Calculated properties

Q: What does PET-OMAD-S (machine-learned potential) give for Si2 Ti1 V1 (P2/m)?
A: The average volume per atom is 13.4 Å3/atom.